First-principles data

Compound; System; Functional; Remark; Result
decomposition of surface-bound CH3C to surface-bound CH2C and hydrogen adatom on W(110); -; r2SCAN+rVV10//rev-vdW-DF2; not checked against measurements; reaction energy (each species adsorbed separately) -0.20 eV
reaction Ru(dmpd)2* → Ru(CH3C(CH)CHC(CH2)CH3)(dmpd)* + H* on Ru(10-15); dmpd: 2,4-dimethylpentadienyl; RPBE//rev-vdW-DF2; this method puts whole depositions too far uphill; reaction energy (each species adsorbed separately) -1.54 eV
Cr-substituted polar orthorhombic ZrO2 with Cr on 6.25% of cation sites and 1.56% of the O sites vacant to compensate it; zero stress, one Zr30Cr2O63 special quasirandom structure (SQS); DFT-HSE06; not checked against measurements; calculated band gap (counting any defect levels) 4.36 eV
AlMe3 adsorbed on hydroxylated β-Ga2O3(010), with 5.8 terminal OH and 5.8 bridging OH per nm²; molecularly adsorbed at 0.73 per nm²; r2SCAN+rVV10; "not checked against measurements; counts from the monomer, though the vapour can be largely dimers; at best metastable, as a reacted form is lower in r2SCAN+rVV10"; adsorption energy (negative if bound) -1.57 eV
dried non-crystalline SiO2 featuring exposed, strained Si sites and free OH groups at an areal density of 1.4 nm⁻²; reaction RuO4 → RuO3* + O* (opening one of the surface's Si-O bonds), A = 1.45 nm² per cell; rev-vdW-DF2//r2SCAN+rVV10; "not checked against measurements; one patch of a glass that a learned potential made; the slab has a lower form"; reaction energy (from the separated reactants to the adsorbed products, with the surface annealed) -0.11 eV
gaseous TaF⁺; quartet, cation of: tantalum monofluoride; ωB97X-D3(BJ); -; Ta-F distance 1.780 Å
Ce-alloyed polar Pca2₁ Hf0.5Zr0.5O2 with Ce on 6.25% of cation sites; zero stress, single Hf15Zr15Ce2O64 SQS, lowest-energy unconstrained switching path found, 32 f.u. reversed; r2SCAN+rVV10; -; "volume per cation site (at the transition state) 34.00 Å³; calculated band gap (at the transition state) 2.56 eV"
low-density non-crystalline InGaZnO4 (mass density 5.53 g/cm³); "O atom (bonded to 1 In, 2 Ga and 1 Zn; 3.14 Å from the defect) at interstitial H (charge -1; as H on metal; nearest metals Zn at 1.7 Å, Ga at 1.8 Å, Zn at 2.2 Å, Ga at 2.9 Å and Ga at 3.1 Å)"; HSE06 on r2SCAN geometries; "such values missed their lab check; a learned potential made the glass; usually not the lowest form at this charge"; quadrupole coupling C_Q of ¹⁷O 2.92 MHz